Simulation summary

magnesium tetrafluoroborate in C2/m / HSE06 / calculated bandgap 10.82 eV
CuMnSnTe3 (copper manganese tin telluride) in P21/m / r²SCAN+rVV10 / calculated bandgap 0.00 eV
GaAl3 in I4/mmm / r²SCAN / calculated bandgap 0.00 eV
Mo1 S1 Te1 in P63mc / HSE06 / calculated bandgap 0.94 eV